Simulation summary

BeCdGeO$_{4}$ (space group I$\bar{4}$) by HSE06 -> B$_{0}$ 109 GPa
ordered Si$_{0.5}$Ge$_{0.5}$ (space group P6$_{3}$mc) by PBEsol -> B$_{0}$ 81 GPa
CoPt2Cu2 (space group P-3m1) by MACE-MPA-0 (machine-learned potential) -> B$_{0}$ 195 GPa
Ni$_{5}$PdIn$_{2}$ (space group I4/mmm) by SevenNet-l3i5 (machine-learned potential) -> B$_{0}$ 139 GPa
RhCoInAl (space group F$\bar{4}$3m) by PBEsol -> B$_{0}$ 181 GPa
InTi4SiC2 (space group P-6m2) by PBEsol -> B$_{0}$ 156 GPa
Y$_{6}$RuO$_{12}$ (space group R$\bar{3}$) by MACE-MPA-0 (machine-learned potential) -> B$_{0}$ 137 GPa
Rb$_{2}$IrBr$_{5}$ (space group P4/mmm) by MACE-MPA-0 (machine-learned potential) -> B$_{0}$ 9 GPa